First-principles data

When a metal-ferroelectric-metal stack of (001)-oriented P4mm KNbO3 and V(001) electrodes at zero bias (16 cation planes thick, ending in NbO2 below and KO above, bcc V strained to fit the film, abrupt single-domain model, polarized away from the top interface, reached by spontaneous reversal from the opposite polarity, planes counted from the interface that the polarization points away from) is calculated with r²SCAN+rVV10 (remark: not checked against measurements; the electrode is strained by up to 5.8%), the out-of-plane component of the cation–anion relative polar displacement for cation layer 13 is 0.10 angstrom, the out-of-plane component of the cation–anion relative polar displacement for cation layer 14 is 0.13 angstrom, the out-of-plane component of the cation–anion relative polar displacement for cation layer 15 is 0.08 angstrom and the out-of-plane component of the cation–anion relative polar displacement for cation layer 16 is 0.04 angstrom.
When a metal-ferroelectric-metal stack of (001)-oriented P4mm PbZr0.5Ti0.5O3 and Ag(001) electrodes at zero bias (16 cation planes thick, ending in (Zr,Ti)O2 below and PbO above, ordered alloy, fcc Ag strained to fit the film, single domain, polarized toward the top interface, planes counted from the interface that the polarization points away from) is calculated with r²SCAN+rVV10 (remark: not checked against measurements), the out-of-plane component of the cation–anion relative polar displacement for cation layer 13 is 0.34 angstrom, the out-of-plane component of the cation–anion relative polar displacement for cation layer 14 is 0.45 angstrom, the out-of-plane component of the cation–anion relative polar displacement for cation layer 15 is 0.34 angstrom and the out-of-plane component of the cation–anion relative polar displacement for cation layer 16 is 0.43 angstrom.
We ran r²SCAN+rVV10 on a short-circuited NiAl/PbTiO3/NiAl (001) heterostructure with Ni-terminated NiAl and with PbTiO3 in the tetragonal P4mm phase (TiO2-terminated bottom, PbO-terminated top, 16 cation monolayers, CsCl-prototype NiAl electrodes strained to match the film, abrupt single-domain supercell, polarization pointing toward the top electrode, plane 1 at the interface the polarization points away from) (remark: not checked against measurements) and found that its out-of-plane component of the cation–anion relative polar displacement for cation layer 13 is 0.31 angstrom, its out-of-plane component of the cation–anion relative polar displacement for cation layer 14 is 0.42 angstrom, its out-of-plane component of the cation–anion relative polar displacement for cation layer 15 is 0.33 angstrom and its out-of-plane component of the cation–anion relative polar displacement for cation layer 16 is 0.37 angstrom.